First-principles data

aqueous-phase [Zn(C$_{2}$H$_{7}$NO)(H$_{2}$O)$_{4}$]2+ (octahedral, singlet, ligand bound by 1 alcohol OH and 1 amine N, protonated at coordinated alcohol O; ligand, in any protonation state: ethanolamine) was studied in B3LYP-D4/C-PCM with 12 explicit outer waters, where its mean Zn–N_amine distance equals 2.098 Å, its mean bond length from Zn to the ligand's alcohol OH equals 2.316 Å, its average Zn–O$_{w}$ bond distance equals 2.139 Å, its count of donated hydrogen bonds to outer-sphere water equals 10 and its n$_{HB}$ accepted from outer-shell waters equals 4.

Within B3LYP-D4/C-PCM with 12 explicit outer waters, aqueous-phase [Zn(CH$_{5}$N)(H$_{2}$O)$_{5}$]2+ (octahedral, singlet, ligand bound by 1 amine N; ligand, in any protonation state: methylamine) is found to have a mean Zn–N_amine distance of 2.116 Å, an average Zn–O$_{w}$ bond distance of 2.172 Å, a count of donated hydrogen bonds to outer-sphere water of 10 and a n$_{HB}$ accepted from outer-shell waters of 4.